First-principles data

Ti2AlC (space group P63/mmc), B trapped at a vacancy of Al, B next to 4 Al and 4 Ti by r²SCAN+rVV10 on rescaled r²SCAN geometries (remark: not checked against measurements) → interstitial B–vacancy binding energy without zero-point correction (positive = attractive) 0.96 eV, zero-point-corrected vacancy binding energy E_bind of interstitial B (ZPE from r2SCAN, positive when binding is favorable) 0.99 eV